formula & symmetry & functional & cell volume per atom [Å3/atom] \\
\hline
barium monoxide & P6$_3$/mmc & DFT (r2SCAN) & 24.9 \\
InSiCN & P3m1 & DFT (r2SCAN) & 12.6 \\
ZrRb$_2$Br$_5$Cl & I4mm & DFT (LDA) & 29.5 \\
Sn$_2$Ge$_2$Si$_3$C & Pm & DFT (PBEsol) & 21.5 \\
SnAgSiGeTe$_4$ & P2/m & DFT (r2SCAN) & 26.6 \\
Ag4TeSeS4 & Cm & DFT (PBEsol) & 19.0 \\
ZrCu$_2$S$_3$ & C2/m & DFT (PBEsol) & 18.1 \\
Zn$_6$Au$_3$AgRh$_2$ & I4mm & PET-OMAD-S (machine-learned potential) & 14.5 \\
MoIr5RhGa & Pmmm & OFR2 & 14.1 \\
Sn$_4$PbS$_5$ & I4 & MACE-MPA-0 (machine-learned potential) & 25.8 \\
SbAs$_3$Ag$_4$Se$_8$ & R-3m & PET-OMat-S (machine-learned potential) & 22.4 \\
BaH$_2$TeO$_2$F$_4$ & Pmn2$_1$ & SevenNet-0 (machine-learned potential) & 14.1 \\
Ga$_2$Ca$_3$O$_6$ & I4/mmm & hybrid DFT (HSE06) & 12.3 \\
SrNbIr & P4/nmm & DFT (r2SCAN) & 25.5 \\
AgTi$_2$Zr$_3$ & P4/mmm & MACE-MPA-0 (machine-learned potential) & 20.3 \\
Mn2CoPd3Ni9 & Cm & DFT (PBEsol) & 11.6 \\